First-principles data

Within hybrid DFT (HSE06), B substituting for Si at the Σ5 (210)[001] symmetric tilt grain boundary in diamond-cubic Si (charge -1, one solute atom per 0.99 nm²) (remark: not checked against measurements; no finite-size charge correction) is found to have a lowest segregation energy, referenced to a substitutional site in bulk Si (negative values favour segregation) of -0.17 eV.